We ran HSE06 ΔSCF on r2SCAN+rVV10 geometries on a W atom (in C8H20N3W; bonded to 3 N, and to N of the surface) of the adsorbed product of the step N-W(NtBu)2(NMe2)* + NH3 → N-W(NtBu)2(NH2)* + HNMe2 (earlier: W(NtBu)2(NMe2)2 binds at N-H and loses NMe2 as HNMe2) on (0001) surface of β-Si₃N₄ with NH₂ and NH coverages of 6.0 and 6.0 nm⁻² (coverage 0.67 × 10¹⁴ cm⁻²) (remark: its lab check passed, but had no case like this; its calibration, in a metal, may not carry over; the product may have lower forms; less sure for a transition metal in a compound) and found that its core-level W 4f7/2 binding energy (from the vacuum level of the adsorbate-free surface, calibrated to one measured line) is 37.64 eV. When C in place of O with additional H near the interface of amorphous SiO₂ atop amorphous InGaZnO₄ in model 2 (in the amorphous InGaZnO₄, 3.7 Å away from interface 1) is calculated with r2SCAN meta-GGA (remark: one site in one model; shallow levels aren't counted; the passivant doesn't stay bonded at the defect; includes a wider rearrangement of the stack; its depth differs with its charge), the stable charge across the gap of amorphous InGaZnO4 is 7 e.